Compound  Case  Theory  Remark  Potential energy change ΔE_pot from the resting slab and far-off projectile [eV]
W(110) without adsorbates  one impact of a neutral 50 eV Ar atom, incident along the surface normal, impact point 0.1 Å from the centre of the widest gap among the topmost atoms, path 1.57 Å from one top W and 1.73 Å from another top W, substrate at 0 K, snapshot at maximum force on the projectile  RPBE on r2SCAN geometries  not checked against measurements; one trajectory, not a mean  33.81